First-principles data

According to r2SCAN meta-GGA, monoclinic Y₄Ga₂S in C2/m, monoclinic has an elastic constant C44 of 56.6 GPa, an elastic constant C55 of 48.5 GPa, an elastic constant C66 of 65.7 GPa, an elastic constant C15 of 4.3 GPa, an elastic constant C25 of 1.9 GPa and an elastic constant C35 of -1.4 GPa. According to r2SCAN+rVV10, tetragonal Ba₂CaPt₄Sb₃ in P4̄m2, tetragonal has a maximum ρλ over the transport axes of 46.9 ×10⁻¹⁶ Ω m². At the r2SCAN+rVV10 level, orthorhombic Sr₂CaTe₃ in Immm, orthorhombic shows an energy above hull (E_hull) of 10 meV atom⁻¹, a cohesive energy per atom of 4.26 eV per atom, a mass per unit volume of 4.68 g/cm3 and a DFT+SOC formation energy of -1.983 eV per atom. At the r2SCAN meta-GGA level, SrPdP in P63/mmc shows a mean atoms-in-molecules (AIM) basin volume for Sr of 18.5 Å3, a mean atoms-in-molecules (AIM) basin volume for Pd of 23.1 Å3 and a mean atoms-in-molecules (AIM) basin volume for P of 24.5 Å3. At the r2SCAN meta-GGA level, tetragonal LiCuTe in P4/nmm, tetragonal shows a theoretical smallest direct gap including spin–orbit coupling (SOC) of 1.64 eV. At the r2SCAN meta-GGA level, Ti2AlC in R-3m shows an Im ε_inter at ħω = 3 eV of 16 and an Im ε_inter at ħω = 5 eV of 9.5. At the r2SCAN meta-GGA level, monoclinic LiCe(CN₂)₂ in P2₁/m, monoclinic shows a C–N nearest-neighbor distance of 1.22 angstrom, a Li–N nearest-neighbor distance of 2.06 angstrom and a Ce–N nearest-neighbor distance of 2.55 angstrom. According to r2SCAN+rVV10, CuC10N2H6I4Cl2 in P-1 has an elastic constant C11 of 23.0 GPa, an elastic constant C12 of 6.3 GPa, an elastic constant C13 of 14.9 GPa, an elastic constant C22 of 25.7 GPa, an elastic constant C23 of 6.9 GPa and an elastic constant C33 of 16.8 GPa. At the r2SCAN meta-GGA level, monoclinic Pt₈AuB₅ in C2/m, monoclinic shows a number of 5d electrons per platinum atom in filled states of 8.8, an occupied Pt 5d band center relative to the Fermi level of -4.34 eV, a number of 5d electrons per gold atom in filled states of 9.7, an occupied Au 5d band center relative to the Fermi level of -4.07 eV, a number of 2p electrons per boron atom in filled states of 2.5 and an occupied B 2p band center relative to the Fermi level of -5.83 eV. At the r2SCAN meta-GGA level, orthorhombic TaGaAl in Cmcm, orthorhombic shows an ε′(633 nm) of 6.2 and an imaginary relative permittivity (2nk) at 633 nm of 16. According to r2SCAN meta-GGA, La6Ga11NbO28 in C2 has an electron effective mass along [001] of 2.9 m_0, an electron effective mass me* along the b direction of 6.4 m_0 and an effective electron mass along a* of 18 m_0. According to r2SCAN+rVV10, tetragonal Li₄Ba₂InBi₃ in P4̄m2, tetragonal has a total spin mag. moment incl. SO coupling of 0.90 μB per formula unit. According to r2SCAN+rVV10 shifted to the HSE06 gap, C20H14CuO10 in P-1 has a static refractive index n(0) of 1.81, a high-frequency dielectric constant of 3.29, a 589 nm refractive index of 1.86, a Δn (long-wavelength limit) of 0.519, a Δn at 589 nm of 0.589 and a Vd of 22. At the r2SCAN meta-GGA level, tetragonal BaRhIn₆ in P4/mmm, tetragonal shows a Ba-site Vzz of 5.82 ×10²¹ V/m², an asymmetry parameter of the electric field gradient at Ba of 0.00, an abs(CQ) for Ba of 33.2 MHz, a maximum barium nuclear quadrupole resonance (NQR) frequency of 16.6 MHz, a Rh-site Vzz of -1.01 ×10²¹ V/m² and an asymmetry parameter of the electric field gradient at Rh of 0.00. At the r2SCAN meta-GGA level, cubic Zr₃ZnN in Pm3̄m, cubic shows a spectral position of the reflectivity minimum of 700 nm and a R at the reflectance dip of 48 %. At the r2SCAN meta-GGA level, tetragonal Ba₅Mg₄Zn₄ in I4/m, tetragonal shows a spectral position of the reflectivity minimum of 460 nm and a R at the reflectance dip of 54 %.